Q: What does r2SCAN give for Zn₂Cu₃V (space group P4/mmm, No. 123)?
A: The intraband plasma frequency is 5.46 eV, the root-mean-square Fermi velocity is 5.64 ×10⁵ m/s, the ρλ is 10.9 ×10⁻¹⁶ Ω m², the minimum plasma frequency is 3.61 eV, the largest principal plasma frequency is 6.17 eV and the figure of merit ρλ along the optimal transport axis is 9.07 ×10⁻¹⁶ Ω m².